Sc2O3 (Ia-3): calculated and measured properties

Lattice thermal conductivity at 300 K: calculated: Boltzmann equation in PET-MAD, on a structure that the potential relaxed and DFT didn't, by the Boltzmann equation in a learned potential 12.63 W/(m K) | lab: 16.5 W/(m K) (thermal conductivity, undoped)